Crystal; System; Method; Remark; E_B(Hf 4f7/2) − E_B(substrate Hf 4f7/2) [eV]
fluorinated monoclinic HfO2(-111), with 18.3 F per nm²; "surface Hf atom (bonded to 3 O and 4 F, and to N of the adsorbate; 2.2 Å below the adsorbate-free surface's top heavy atom) beside intact adsorbed benzotriazole, coverage 0.76 per nm²"; HSE06 ΔSCF on r²SCAN+rVV10 geometries; "its lab check passed, but had no case like this; the surface is metastable, as it has a lower form; a bond of the surface opens; less sure for a transition metal in a compound"; 0.74